We ran r²SCAN on magnesium nickel silicide (MgNi4Si2) (I4/mcm, No. 140) and found that its reflectance (450 nm) is 39 %, its reflectance (550 nm) is 49 %, its reflectance (633 nm) is 57 % and its reflectance (650 nm) is 58 %.
When InAsO4 (I41/a) is calculated with r²SCAN, the nearest neighbours (As–O) is 1.70 Å and the nearest neighbours (In–O) is 2.19 Å.
When intermetallic BaCuZn3 (Cmcm, No. 63) is calculated with r²SCAN, the quadrupole coupling size (Cu) is 19.4 MHz and the highest NQR line (Cu) is 9.71 MHz.
When intermetallic Mn2CoPd (P4/mmm, No. 123) is calculated with r²SCAN, the bulk modulus is 157 GPa.
We ran r²SCAN on intermetallic Y3Ni2PtIn3 (P-62m, No. 189) and found that its mean Bader charge (Y) is 1.62 e, its mean Bader charge (Ni) is -1.29 e, its mean Bader charge (Pt) is -1.59 e and its mean Bader charge (In) is -0.23 e.
When RbLiUCl6 (P-31c) is calculated with r2SCAN+U, the sizes of spin moments (with spin-orbit coupling, U) is 1.77 μB and the net spin moment (with spin-orbit coupling) is 1.90 μB per formula unit.
When BiCaFO2 (P2_1/m, No. 11) is calculated with r²SCAN, the energy of formation is -2.54 eV per atom.
When Ba12InSi5 (Immm) is calculated with r²SCAN, the electrons outside the atoms per formula unit is 0.88.
When O6TeZn3 (R3, No. 146) is calculated with r²SCAN, the mean electron mass is 0.27 electron masses.
We ran r²SCAN on strontium silver zinc fluoride (SrAg2ZnF8) (P-1, No. 2) and found that its calculated band gap is 1.13 eV.
When intermetallic Ni2Al9 (P2_1/c, No. 14) is calculated with r²SCAN, the plasma frequency is 4.78 eV, the rms Fermi velocity is 6.17 ×10⁵ m/s, the resistivity times mean free path is 14.4 ×10⁻¹⁶ Ω m², the lowest plasma frequency is 4.22 eV, the highest plasma frequency is 5.47 eV and the resistivity times mean free path along best axis is 11.4 ×10⁻¹⁶ Ω m².
We ran r2SCAN+U on La2NiCoO6 (P21/c) and found that its mean Bader basin volume (La) is 17.0 Å³, its mean Bader basin volume (Ni) is 7.8 Å³, its mean Bader basin volume (Co) is 6.7 Å³ and its mean Bader basin volume (O) is 11.0 Å³.